First-principles data

Ca3 F18 Ge1 Sn2 (R32) by r2SCAN => mean electron effective mass 0.75 m_e
B1 Bi2 Ni6 (Fm-3m) by r2SCAN => volume 13.0 Å³/atom
wurtzstannite Cu2HgGeS4, +2.25% equibiaxial strain in (010) by PBEsol => energy relative to the unstrained cell 7.569 meV/atom, mean in-plane stress, positive in tension 2.774 GPa
Al4 As1 Ga2 P5 (P3m1) by PET-OMAD-S (machine-learned potential) => formation energy -0.49 eV/atom
Hf3 S2 Se10 Ti3 (Cm) by HSE06+D3(BJ) => calculated smallest direct gap 0.572 eV
Mg1 Pt2 Sc3 (P4/mmm) by MS2 => density of states within about 0.2 eV of the Fermi level 0.606 states/eV per atom
Fe2 Np1 (Fd-3m) by LDA => density of states within about 0.2 eV of the Fermi level 2.372 states/eV per atom, spin polarisation near the Fermi level -12.17 %, largest spin moment on one atom 0.246 μB; vs experiment: ordered moment 1.05 μB (Laves phase, polycrystal, for Fe, 5 K, neutron diffraction)
Ba1 Hf1 O8 Sb2 (C2/m), (001) biaxial strain, ε∥ = +1.5%, ε⊥ = 0 by GLLB-SC => calculated smallest direct gap 5.437 eV
Ba2 La1 Nb1 O6 (C2/m) by rSCAN => calculated smallest direct gap 3.738 eV
Al1 Cu3 Ru1 (I4mm) by AM05 => density of states within about 0.2 eV of the Fermi level 0.715 states/eV per atom
Mo2 Se4 Te2 W1 (P3m1), +3.6% [11-20] uniaxial strain by HSE06+D3 => mean electron effective mass 0.55 m_e
B2 Ca1 Pb2 Se6 (C2/m) by HSE06 => volume 27.8 Å³/atom